Calculated properties

otherwise clean InAs(001)-β2(2×4), reaction C2H5* → C2H5(g) (desorption of a radical) at a surface In atom at the trench's edge, a neighbouring As bears nothing, 2.96 nm² cell by RPBE//r2SCAN+rVV10 (remark: not checked against measurements) → desorption energy 0.66 eV